{"compound": "InGa4N4Sb", "space_group": "Cm", "method": "SCAN+rVV10", "density of states within about 0.4 eV of the Fermi level [states/eV per atom]": 0.116}
{"compound": "Ti3Mo", "space_group": "Imma", "method": "vdW-DF3-opt1", "density of states within about 0.4 eV of the Fermi level [states/eV per atom]": 1.418}